Simulation summary

SrCaCo4N4 (I422) by r2SCAN+rVV10 (remark: doubtful: the cell and its end members may not have kept one structure) => alloy formation enthalpy from the I4/mcm parent compounds SrCo₂N₂ and CaCo₂N₂ 6.064 meV per atom